* rhombohedral Pt3SSe5 (R3, No. 146), -1.5% biaxial strain in the (0001) plane: PBE+D3(BJ) ΔE vs. the undeformed cell 5.358 meV per atom, ⟨σ∥⟩ (tension positive) -2.985 GPa
* rhombohedral ordered HgSe0.4Te0.6 (R3m, No. 160), +2% biaxial strain in the (001) plane: GGA-PBE ΔE vs. the undeformed cell 5.651 meV per atom, ⟨σ∥⟩ (tension positive) 1.291 GPa
* ordered Sn0.5Ge0.5Se0.5Te0.5, atomically thin sheet, -1.6% uniaxial strain in its plane, at right angles to a shortest lattice vector: PBE+D3(BJ) ΔE vs. the undeformed cell 0.637 meV per atom, in-plane uniaxial stress (+ tensile, − compressive) -0.266 N/m
* monoclinic AlNbO4, -3% biaxial strain in the (001) plane: SevenNet-l3i5 (machine-learned potential) ΔE vs. the undeformed cell 23.95 meV per atom, ⟨σ∥⟩ (tension positive) -10.80 GPa
* CdHgZn3S5 (R3m), +1.6% biaxial strain in the (0001) plane: PET-OMat-S (machine-learned potential) ΔE vs. the undeformed cell 3.880 meV per atom, ⟨σ∥⟩ (tension positive) 1.673 GPa
* PbGeSSe (Pm), +2.4% biaxial strain in the (001) plane: rev-vdW-DF2 ΔE vs. the undeformed cell 7.510 meV per atom, ⟨σ∥⟩ (tension positive) 1.941 GPa
* InGaTe2 (I222), -1% uniaxial strain along [100]: PET-OMat-S (machine-learned potential) ΔE vs. the undeformed cell 0.396 meV per atom, stress along the uniaxial loading direction (positive for tension) -0.413 GPa
* trigonal ordered Ga0.5Al0.5As (P3m1, No. 156), +4.5% biaxial strain in the (0001) plane: GFN1-xTB (tight binding) ΔE vs. the undeformed cell 32.90 meV per atom, ⟨σ∥⟩ (tension positive) 4.695 GPa
* orthorhombic Fe9PtPdNi (Amm2, No. 38), -1.5% biaxial strain in the (100) plane: EAM (force field) ΔE vs. the undeformed cell 1.200 meV per atom, ⟨σ∥⟩ (tension positive) -1.206 GPa
* orthorhombic ordered Si1.5Ge0.5C (Pmm2, No. 25), +1.6% biaxial strain in the (010) plane, other dimensions held: GGA-PBEsol (remark: doubtful: the k-mesh, or the interpolation on it, may be too coarse) ΔE vs. the undeformed cell 6.682 meV per atom, ⟨σ∥⟩ (tension positive) 5.264 GPa
* C, atomically thin sheet, +4.8% uniaxial strain in its plane, at right angles to a shortest lattice vector: SCAN ΔE vs. the undeformed cell 61.02 meV per atom, in-plane uniaxial stress (+ tensile, − compressive) 15.45 N/m
* GaIn6P7 (R3m), -2.4% biaxial strain in the (0001) plane, other dimensions held: PET-OMat-S (machine-learned potential) ΔE vs. the undeformed cell 14.21 meV per atom, ⟨σ∥⟩ (tension positive) -3.915 GPa
* trigonal CoPd (P3m1, No. 156), +2.4% uniaxial strain along [0001], other dimensions held: PET-OMat-S (machine-learned potential) ΔE vs. the undeformed cell 6.661 meV per atom, stress along the uniaxial loading direction (positive for tension) 6.472 GPa
* BaCaTiO4 (I4mm), +0.8% biaxial strain in the (100) plane: rigid-ion Morse (force field) ΔE vs. the undeformed cell 0.969 meV per atom, ⟨σ∥⟩ (tension positive) 1.369 GPa
* trigonal ordered Mo0.5W0.5AlN2 (P3m1, No. 156), -1.5% uniaxial strain along [0001]: SevenNet-0 (machine-learned potential) ΔE vs. the undeformed cell 2.164 meV per atom, stress along the uniaxial loading direction (positive for tension) -3.853 GPa
* Pb8S7Se (P2/m), -1.5% biaxial strain in the (001) plane: GGA-PBEsol ΔE vs. the undeformed cell 2.953 meV per atom, ⟨σ∥⟩ (tension positive) -1.123 GPa
* orthorhombic ordered In0.75Ga0.25As (Pmm2, No. 25), +1% biaxial strain in the (001) plane: SevenNet-0 (machine-learned potential) ΔE vs. the undeformed cell 1.110 meV per atom, ⟨σ∥⟩ (tension positive) 0.627 GPa
* α-cristobalite-like CO2, +1% uniaxial strain along [001]: PET-OMAD-S+D3(BJ) (machine-learned potential) ΔE vs. the undeformed cell 0.451 meV per atom, stress along the uniaxial loading direction (positive for tension) 1.933 GPa
* β-Ga2O3 (C2/m, No. 12), +3% uniaxial strain along [010], other dimensions held: SevenNet-0+D3(BJ) (machine-learned potential) ΔE vs. the undeformed cell 8.428 meV per atom, stress along the uniaxial loading direction (positive for tension) 8.124 GPa
* rock-salt AgCl (Fm-3m), +2.25% shear strain between [110] and [001]: RPBE+D3 ΔE vs. the undeformed cell 0.126 meV per atom, shear stress component 0.076 GPa
* monoclinic TaVH (Cm, No. 8), +1.5% biaxial strain in the (001) plane: MACE-MPA-0 (machine-learned potential) ΔE vs. the undeformed cell 3.431 meV per atom, ⟨σ∥⟩ (tension positive) 3.180 GPa
* rhombohedral GaP (R-3m, No. 166), -0.5% biaxial strain in the (11-20) plane: r²SCAN ΔE vs. the undeformed cell 0.613 meV per atom, ⟨σ∥⟩ (tension positive) -0.974 GPa
* WMoO6 (Amm2), -1.5% biaxial strain in the (001) plane: rev-vdW-DF2 ΔE vs. the undeformed cell 7.838 meV per atom, ⟨σ∥⟩ (tension positive) -6.358 GPa
* monoclinic NaAg4Br5 (C2/m, No. 12), +1.6% biaxial strain in the (001) plane: MACE-MPA-0 (machine-learned potential) ΔE vs. the undeformed cell 1.536 meV per atom, ⟨σ∥⟩ (tension positive) 0.579 GPa
* rhombohedral Sr2LaRuO6 (R-3, No. 148), +3% biaxial strain in the (11-20) plane: MACE-MPA-0 (machine-learned potential) ΔE vs. the undeformed cell 13.88 meV per atom, ⟨σ∥⟩ (tension positive) 4.654 GPa
* orthorhombic Ti3MoCN (Imm2, No. 44), +3% uniaxial strain along [010], other dimensions held: CHGNet 0.3.0 (machine-learned potential) ΔE vs. the undeformed cell 10.54 meV per atom, stress along the uniaxial loading direction (positive for tension) 8.411 GPa
* ScInAl2N4 (I-4), +1.2% uniaxial strain along [001]: r²SCAN ΔE vs. the undeformed cell 0.577 meV per atom, stress along the uniaxial loading direction (positive for tension) 1.265 GPa
* orthorhombic TiMoCoAl (Pmmm, No. 47), +3% biaxial strain in the (010) plane: PET-OMat-S (machine-learned potential) ΔE vs. the undeformed cell 19.29 meV per atom, ⟨σ∥⟩ (tension positive) 7.088 GPa
* CdAs2O6 (P-31m), -0.75% biaxial strain in the (0001) plane: GGA-PBEsol ΔE vs. the undeformed cell 1.784 meV per atom, ⟨σ∥⟩ (tension positive) -3.112 GPa
* monoclinic Ta3Zr2NbN3 (Cm, No. 8), +0.5% biaxial strain in the (001) plane: PET-OMat-S (machine-learned potential) ΔE vs. the undeformed cell 0.818 meV per atom, ⟨σ∥⟩ (tension positive) 1.837 GPa
* AgCuIn2Se2S2 (P-4), +0.8% biaxial strain in the (100) plane: GGA-PBE ΔE vs. the undeformed cell 0.425 meV per atom, ⟨σ∥⟩ (tension positive) 0.383 GPa
* trigonal Cd3S2Se (P3m1, No. 156), -1% biaxial strain in the (0001) plane: GGA-PBE ΔE vs. the undeformed cell 1.779 meV per atom, ⟨σ∥⟩ (tension positive) -0.895 GPa